First-principles data

The (101) surface of TaW4Mo5 [P4/mmm] (12.4 Å film) was studied in HSE (remark: doubtful: it includes the strain energy of another functional's geometry), where its surface energy per unit area equals 4.0 J m⁻². BeS2Zn (010) [No. 26] (18.8 Å thick layer) was studied in HSEsol (remark: doubtful: it includes the strain energy of another functional's geometry), where its surface energy per unit area equals 0.6 J m⁻². S2Sc3Se2 (110) [No. 12] (7.0 Å thick layer) was studied in GGA-PBEsol, where its surface energy per unit area equals 0.9 J m⁻². Within r²SCAN+SOC, Ru5YZr4 (110) [No. 123] (4.6 Å thick layer) (remark: doubtful: it includes the strain energy of another functional's geometry) is found to have a surface energy per unit area of 2.0 J m⁻². Within GGA-PBEsol, IrRu3 (100) [No. 59] (4.3 Å thick layer) is found to have a surface energy per unit area of 3.0 J m⁻². Within mBEEF, Ba2CuO4 (001) [No. 139] (19.1 Å thick layer) (remark: doubtful: it includes the strain energy of another functional's geometry) is found to have a surface energy per unit area of 0.3 J m⁻². Within DFT-LDA, the (110) surface of ZrRuCoGa [F-43m] (6.5 Å film) (remark: doubtful: it includes the strain energy of another functional's geometry) is found to have a surface energy per unit area of 2.3 J m⁻². SiZr2 (100) [No. 139] (9.7 Å thick layer) was studied in GGA-PBEsol, where its surface energy per unit area equals 2.1 J m⁻². CoMg4 (001) [No. 15] (11.7 Å thick layer) was studied in LDA+SOC (remark: doubtful: it includes the strain energy of another functional's geometry), where its surface energy per unit area equals 0.9 J m⁻². Within HISS, Al2CoHf (001) [No. 63] (9.9 Å thick layer) (remark: doubtful: it includes the strain energy of another functional's geometry) is found to have a surface energy per unit area of 2.3 J m⁻². Ge2MoSi2W (010) [No. 38] (6.9 Å thick layer) was studied in r²SCAN+SOC (remark: doubtful: it includes the strain energy of another functional's geometry), where its surface energy per unit area equals 2.0 J m⁻². B3Nb2 (001) [No. 63] (4.7 Å thick layer) was studied in r²SCAN, where its surface energy per unit area equals 3.2 J m⁻². Mg2Pb3S3Se2 (11-20) [No. 160] (4.0 Å thick layer) was studied in AM05 (remark: doubtful: it includes the strain energy of another functional's geometry), where its surface energy per unit area equals 0.3 J m⁻². Experiment gives Au (fcc, Fm-3m) a mean surface energy of 1.4 J/m² (solid surface tension). Within HSE, Au (110) [No. 12] (9.9 Å thick layer) (remark: doubtful: it includes the strain energy of another functional's geometry) is found to have a surface energy per unit area of 0.8 J m⁻². Br2Cl4Cs2Ir (100) [No. 139] (3.7 Å thick layer) was studied in r²SCAN, where its surface energy per unit area equals 0.1 J m⁻². MoNbTi (11-20) [No. 156] (8.9 Å thick layer) was studied in optB88-vdW (remark: doubtful: it includes the strain energy of another functional's geometry), where its surface energy per unit area equals 2.4 J m⁻². BaPt4Si4 (100) [No. 87] (8.4 Å thick layer) was studied in HSE (remark: doubtful: it includes the strain energy of another functional's geometry), where its surface energy per unit area equals 1.3 J m⁻². Within r²SCAN, the (11-20) surface of BiInF6 [R-3] (11.7 Å film) (remark: doubtful: it includes the strain energy of another functional's geometry) is found to have a surface energy per unit area of 0.5 J m⁻². Cl6LiRbTe (11-20) [No. 149] (9.9 Å thick layer) was studied in rev-vdW-DF2 (remark: doubtful: it includes the strain energy of another functional's geometry), where its surface energy per unit area equals 0.3 J m⁻². AgBiF2S (100) [No. 63] (5.7 Å thick layer) was studied in HISS+SOC (remark: doubtful: it includes the strain energy of another functional's geometry), where its surface energy per unit area equals 0.3 J m⁻². Within r²SCAN, the (100) surface of Y2Sc2AlN5 [C2/m] (18.8 Å film) is found to have a surface energy per unit area of 3.0 J m⁻². Within MACE-MPA-0 (machine-learned potential), CaGa2Ni2 (100) [No. 139] (6.1 Å thick layer) is found to have a surface energy per unit area of 1.0 J m⁻². Mg4Zn5Zr (110) [No. 123] (6.8 Å thick layer) was studied in GGA-PBEsol, where its surface energy per unit area equals 1.0 J m⁻². Within SevenNet-0 (machine-learned potential), LiPSr (11-20) [No. 187] (10.6 Å thick layer) is found to have a surface energy per unit area of 0.8 J m⁻².